PBE run on intermetallic Fe₄Co₃Ni (Im3̄m, no. 229), +1% strain applied along the [111] axis finished: density of states within about 0.2 eV of the Fermi level = 1.064 states/eV per atom, spin polarisation near the Fermi level = -71.72 %, largest spin moment on one atom = 2.755 μB, energy relative to the unstrained cell = 0.935 meV/atom, uniaxial stress, positive in tension = 2.781 GPa
LDA run on B2 NiAl (Pm-3m), +1.6% biaxial strain in the (111) plane finished: density of states within about 0.2 eV of the Fermi level = 0.403 states/eV per atom, mean Fermi velocity = 7.511 10⁵ m/s, energy relative to the unstrained cell = 6.940 meV/atom, mean in-plane stress, positive in tension = 6.144 GPa
LDA run on RhCo3 (Cmmm) finished: density of states within about 0.2 eV of the Fermi level = 1.425 states/eV per atom, spin polarisation near the Fermi level = -47.48 %, largest spin moment on one atom = 1.814 μB
LDA run on GaAlNAs (P3m1, no. 156) finished: density of states within about 0.2 eV of the Fermi level = 0.101 states/eV per atom
SCAN run on ZrMoCN (R3m, no. 160) finished: density of states within about 0.2 eV of the Fermi level = 0.368 states/eV per atom, mean Fermi velocity = 5.033 10⁵ m/s
PBE run on intermetallic NiAl₂ (C2/m, no. 12), (001) plane strained biaxially by -2.25% finished: density of states within about 0.2 eV of the Fermi level = 0.333 states/eV per atom
LAK run on intermetallic Ag₂Bi (P6/mmm, no. 191) (remark: doubtful) finished: density of states within about 0.2 eV of the Fermi level = 0.384 states/eV per atom
LDA run on B2 IrAl (Pm-3m), at 8 GPa (remark: doubtful) finished: density of states within about 0.2 eV of the Fermi level = 0.239 states/eV per atom, mean Fermi velocity = 4.963 10⁵ m/s
WC run on ZrTi₂VSi₄ (zirconium titanium vanadium silicide) (Pmmm, no. 47) finished: density of states within about 0.2 eV of the Fermi level = 0.599 states/eV per atom
r2SCAN run on Nb₂CN (Pmm2, no. 25), +2% biaxial strain parallel to (100), zero out-of-plane strain finished: density of states within about 0.2 eV of the Fermi level = 0.561 states/eV per atom, mean Fermi velocity = 3.596 10⁵ m/s, energy relative to the unstrained cell = 19.59 meV/atom, mean in-plane stress, positive in tension = 13.34 GPa
revPBE run on MoAsBr (P6̄m2, no. 187) finished: density of states within about 0.2 eV of the Fermi level = 0.899 states/eV per atom
vdW-DF run on intermetallic LaAgLi (P6̄m2, no. 187) finished: density of states within about 0.2 eV of the Fermi level = 0.967 states/eV per atom, mean Fermi velocity = 3.136 10⁵ m/s, shear modulus (Hill average) = 13.26 GPa, Young's modulus (Hill average) = 35.51 GPa, elastic constant C11 = 55.61 GPa, elastic constant C12 = 33.69 GPa